Hg9Ag2Sb4I8 (space group No. 81) / r²SCAN / conduction-band density of states effective mass 0.12 m0 / electron effective mass in the lightest direction 0.13 m0 / electron effective mass in the heaviest direction 0.14 m0 / splitting between the lowest and next conduction bands at the conduction band minimum 1.25 eV / m*_DOS,h 1.99 m0 / lowest hole effective mass in any crystal direction 1.88 m0
GaPt2Li (space group No. 139) / r²SCAN / E_hull (compound itself excluded from the hull) -101 meV per atom / electronic DOS g(E_F) 0.20 per eV per atom
Zn2(SeO3)Cl2 (space group Pccn) / r2SCAN+D4 / net spin moment 0.00 Bohr magnetons per atom
Cu2SiSe3 (space group No. 9) / HSE06 / theoretical electronic band gap 1.45 eV
Li2MgPd (space group Fm-3m) / r²SCAN / flat-surface absorptance averaged over the solar spectrum 19 % / localized surface plasmon resonance quality factor −ε_1/ε_2 at 633 nm 2.90 / reflectance (633 nm) 86 % / daylight transmittance at a film thickness of 10 nm 49 % / reflectance contrast between polarisations at 633 nm 0 points / second-highest principal plasma energy divided by the highest 1
Li2InGa (space group F-43m) / r2SCAN, for the best-conducting or the mean polarisation / lowest plasmon energy (best-conducting or mean polarization) 12.41 eV
BaCaAs2 (space group P-62m) / HSE06 / theoretical minimum vertical gap between the valence and conduction bands 0.99 eV
PtNaSb (space group No. 216), wavelength: 633, thickness: 10 / PBEsol / lowest plasma energy E_p over electric-field directions 6.16 eV / second-highest principal plasma energy divided by the highest 1 / reflectance (633 nm) 74 % / localized surface plasmon resonance quality factor −ε_1/ε_2 at 633 nm 1.90 / CIELAB lightness 80 / CIELAB a* 8
In3AsSe2S (space group Cm) / a calculation of effective masses (r2SCAN on HSE06+D3's structure, without spin-orbit coupling) / lowest hole effective mass in any crystal direction 0.19 m0 / maximum eigenvalue of the hole effective-mass tensor 2.58 m0 / energy separation between the highest and second-highest valence bands at the VBM k-point 0.63 eV / minimum energy separation to the next conduction band for states near the CBM 1.24 eV / smallest energy separation to the next band among states near the valence band maximum 0.26 eV
BiAuO2 (space group C2/c) / r2SCAN+D4 / average volume per atom 18.6 A^3/atom
HgRbCs2H4F (space group No. 140) / the Wannier-Mott model (on r2SCAN's masses and permittivity) / excitonic binding energy E_B from the Mott–Wannier model 0.417 eV / exciton radius in the hydrogenic Wannier-Mott model 5.6 Å
Be4LaLiC4 (space group No. 123) / anisotropic Eliashberg theory in PBEsol / anisotropic Eliashberg T_c 10.2 K